Relaxed structures from a DFT study of one impact of a neutral 15 eV Ar atom on bare amorphous InGaZnO4; incident along the normal, aimed at a point 0.1 Å from the highest In atom, on a line that passes 1.69 Å from O at the top and 0.10 Å from In 1.2 Å below the top

They can include metastable forms, forms that only their symmetry keeps from distorting, and reference structures, such as a clean host or a free molecule. Many lattices were held, and may come from another functional. Learned potentials proposed many of the starting structures, and made any amorphous part.

A slab after an impact (24 Ga, 12 H, 24 In, 102 O and 24 Zn atoms), relaxed in r2SCAN with the first 40 atoms held:
186
Lattice="-10.5111 10.7511 0 -11.1469 -10.7511 0 0 0 25.4" pbc="T T F"
H -11.991 -3.848 2
H -15.499 1.301 2.038
H -4.67 1.301 2.038
H -11.673 6.903 2
H -9.315 -2.311 2.737
O -14.952 1.677 2.732
O -4.123 1.677 2.732
H -8.998 8.44 2.737
O -11.886 -3.925 2.95
O -13.108 -1.143 3.05
O -2.279 -1.143 3.05
O -11.568 6.826 2.95
H -15.204 -5.466 3.134
H -14.886 5.285 3.134
O -19.463 -2.1 3.381
O -8.634 -2.1 3.381
H -18.679 -0.605 3.561
H -7.85 -0.605 3.561
Zn -7.43 -3.63 3.902
Zn -7.112 7.121 3.902
O -15.553 -5.804 3.963
O -8.546 -5.073 4.016
Zn -15.572 3.032 4.03
Zn -4.743 3.032 4.03
O -15.235 4.947 3.963
O -8.228 5.678 4.016
Zn -10.381 -4.617 4.088
Ga -12.483 -2.461 4.071
In -13.96 0.346 4.124
In -3.131 0.346 4.124
Zn -10.063 6.134 4.088
Ga -12.165 8.29 4.071
O -18.088 -0.099 4.162
O -7.259 -0.099 4.162
O -16.59 -3.034 4.442
O -5.761 -3.034 4.442
H -12.424 -5.707 5.396
O -11.475 -5.479 5.447
H -12.106 5.044 5.396
O -11.157 5.272 5.447
O -10.876 -2.81 5.025
O -17.204 2.683 5.11
O -10.57 7.92 5.07
Zn -9.42 -1.608 5.235
Ga -17.148 -1.441 5.175
Ga -6.292 -1.409 5.161
O -6.281 2.699 5.199
O -9.066 3.174 5.236
Zn -9.111 9.127 5.221
O -14.439 2.038 5.292
O -3.504 2.064 5.283
O -9.447 -7.551 5.445
O -15.665 -0.413 5.421
O -4.773 -0.434 5.435
In -19.035 1.413 5.405
In -8.151 1.392 5.432
O -13.567 -3.106 5.476
O -13.231 7.616 5.473
In -7.781 -6.256 5.599
In -7.428 4.47 5.589
In -14.917 6.304 5.649
In -15.253 -4.443 5.662
O -20.705 0.177 5.673
O -12.76 -0.352 5.816
O -1.913 -0.349 5.811
O -9.824 0.156 5.841
O -18.542 -2.158 6.234
O -7.681 -2.1 6.233
O -13.881 -5.796 6.629
O -6.129 -5.308 6.596
Ga -0.571 0.574 6.647
O -5.816 5.419 6.623
Ga -11.422 0.592 6.67
In -5.133 1.43 6.707
In -16.083 1.454 6.659
O -11.733 2.413 6.658
Zn -13.563 2.964 6.742
O -13.561 4.951 6.66
Zn -13.837 -7.766 6.777
In -11.765 -3.532 6.812
In -14.333 -1.362 6.836
In -3.448 -1.416 6.847
In -11.435 7.029 6.845
In -10.232 3.817 6.878
In -10.584 -6.688 7.007
O -8.981 -5.273 7.035
O -11.969 -8.352 7.084
O -7.108 0.916 7.157
O -8.637 5.151 7.204
O -18.115 1.151 7.274
Zn -6.728 -3.569 7.351
O -15.692 -2.968 7.419
O -4.805 -3.025 7.438
Zn -17.545 -3.674 7.477
O -10.548 -2.183 7.862
Zn -19.519 -2.015 7.969
Zn -8.7 -1.748 7.958
O -15.147 2.785 8.011
O -4.257 2.801 8.036
O -10.167 8.225 8.037
O -15.217 0.062 8.061
O -4.145 0.076 8.104
O -11.612 -5.029 8.197
O -11.208 5.441 8.213
O -12.797 8.239 8.239
O -13.173 -2.375 8.267
Zn -15.915 4.556 8.279
Ga -13.342 -5.588 8.433
Zn -5.135 4.497 8.366
O -0.566 0.148 8.466
O -11.671 0.357 8.54
O -9.261 2.498 8.478
Ga -12.945 4.938 8.472
Ga -7.863 1.226 8.849
O -7.867 -3.373 8.871
O -9.817 -7.292 8.952
O -7.555 7.134 9.008
In -8.753 -5.274 9.093
Ga -11.721 -1.445 9.079
Ga -18.548 0.964 9.057
Ga -11.37 9.157 9.062
O -14.914 -5.019 9.177
Ga -4.014 -3.28 9.204
Ga -14.865 -3.168 9.208
O -18.847 -0.835 9.289
O -8.317 -0.508 9.33
O -12.636 3.331 9.338
In -8.484 5.227 9.267
O -14.464 5.615 9.256
In -11.508 -8.642 9.427
O -12.921 -7.036 9.442
O -6.891 -6.243 9.521
In -15.16 1.174 9.744
In -10.927 2.043 9.696
O -6.588 4.458 9.661
In -4.297 1.11 9.855
O -6.402 1.595 9.911
O -17.19 1.611 10.087
O -5.404 -2.487 10.291
O -16.168 -2.29 10.317
O -20.073 1.294 10.279
Zn -18.05 -2.388 10.411
Zn -7.283 -2.295 10.385
O -13.649 -2.97 10.682
O -2.019 1.553 10.692
O -13.331 7.83 10.681
Zn -20.16 -0.504 10.845
O -9.812 -5.118 10.903
O -11.268 -1.235 10.871
Ga -6.185 3.179 10.928
Ga -16.874 3.34 10.875
O -9.648 4.597 10.889
O -10.965 9.499 10.883
Ga -13.781 -7.388 11.042
Zn -9.34 -0.461 11.072
O -9.441 1.413 11.089
O -15.076 2.893 11.063
O -4.364 2.857 11.083
Ga -13.315 3.336 11.1
In -9.226 -7.513 11.179
O -14.433 -0.112 11.294
Zn -1.991 -0.216 11.378
O -3.87 -0.291 11.508
Zn -12.545 0.065 11.481
O -12.195 1.913 11.476
Ga -14.924 -1.853 11.637
O -11.179 -7.497 11.715
Ga -11.446 -5.703 11.696
Zn -10.099 -3.2 11.721
O -8.616 -2.094 11.721
Ga -4.282 -2.058 11.703
O -19.471 -2.049 11.725
O -13.348 -5.815 11.932
O -12.755 4.885 11.91
Zn -9.962 7.964 11.962
O -7.551 -7.275 12.211
Ga -13.091 6.718 12.172
Ga -13.453 -3.941 12.282
Ga -10.874 4.999 12.287
In -8.918 2.964 12.357
O -6.97 3.221 12.525
O -11.591 -4.044 12.554
O -11.226 6.818 12.568
O -3.893 -3.18 13.098
O -14.603 -2.826 13.152
O -10.291 3.851 13.521
